We ran DFT (r2SCAN) on Rh$_{2}$Ni$_{3}$ (Immm, No. 71) (-1% equibiaxial strain in (100)) and found that its average DOS within approximately ±0.2 eV of the Fermi level is 0.972 states/eV per atom, its spin polarisation in the vicinity of the Fermi level is -62.87 %, its maximum atom-resolved spin moment is 0.951 Bohr magnetons and its elastic strain energy is 3.358 meV atom⁻¹. We ran DFT (PBEsol) on MoAlB4 (P6/mmm) (-2.4% uniaxial strain along [1-100]) and found that its average DOS within approximately ±0.2 eV of the Fermi level is 0.365 states/eV per atom, its elastic strain energy is 8.647 meV atom⁻¹ and its stress along the uniaxial loading direction (positive for tension) is -13.66 GPa. When Ba$_{2}$Pd$_{2}$SiGe$_{5}$ (Amm2, No. 38) is calculated with HISS, the average DOS within approximately ±0.2 eV of the Fermi level is 0.293 states/eV per atom. When HfIr3 (Pm-3m) (+2.25% shear strain between [001] and [110]) is calculated with MS-B86bl, the average DOS within approximately ±0.2 eV of the Fermi level is 0.662 states/eV per atom, the average Fermi velocity is 5.115 10⁵ m/s, the elastic strain energy is 5.532 meV atom⁻¹ and the shearing stress is 5.239 GPa. When PtPdCu$_{2}$ (Fm$\bar{3}$m, No. 225) is calculated with DFT-LDA, the average DOS within approximately ±0.2 eV of the Fermi level is 1.239 states/eV per atom and the average Fermi velocity is 2.322 10⁵ m/s. We ran DFT (r2SCAN) on MoNbV$_{4}$ (F$\bar{4}$3m, No. 216) (remark: doubtful: the average over energy may be far from the value at the Fermi level itself, and can even change the other way) and found that its average DOS within approximately ±0.2 eV of the Fermi level is 0.495 states/eV per atom. We ran LDA (VWN) on AuSn$_{2}$ (Pnnm, No. 58) (+4.5% equibiaxial strain in (010)) and found that its average DOS within approximately ±0.2 eV of the Fermi level is 0.443 states/eV per atom. When AuInSb (P4/nmm, No. 129) is calculated with DFT (PBEsol), the average DOS within approximately ±0.2 eV of the Fermi level is 0.340 states/eV per atom, the unscreened plasma energy averaged over polarisation directions is 6.321 eV, the Drude plasma frequency for light polarized along c is 6.069 eV, the direction-averaged resistivity scaling figure of merit (ρ$_{0λ}$) is 13.67 10⁻¹⁶ Ω m², the ab-plane ρ × λ is 13.30 10⁻¹⁶ Ω m² and the c-axis resistivity–mean free path product is 14.45 10⁻¹⁶ Ω m². When MoSi2-type Zr2Pd (I4/mmm) (+1.5% shear strain between [110] and [001]) is calculated with DFT (r2SCAN), the average DOS within approximately ±0.2 eV of the Fermi level is 0.644 states/eV per atom, the average Fermi velocity is 4.476 10⁵ m/s, the elastic strain energy is 0.839 meV atom⁻¹ and the shearing stress is 0.907 GPa. When CaCu$_{4}$In (F$\bar{4}$3m, No. 216) is calculated with rev-vdW-DF2, the average DOS within approximately ±0.2 eV of the Fermi level is 0.473 states/eV per atom. We ran DFT (r2SCAN) on FeCo$_{2}$In$_{4}$ (I4/mmm, No. 139) and found that its average DOS within approximately ±0.2 eV of the Fermi level is 0.620 states/eV per atom, its spin polarisation in the vicinity of the Fermi level is -46.51 % and its maximum atom-resolved spin moment is 2.501 Bohr magnetons. We ran PBEsol+SOC on Sc$_{3}$Sn (P6$_{3}$/mmc, No. 194) and found that its average DOS within approximately ±0.2 eV of the Fermi level is 1.816 states/eV per atom.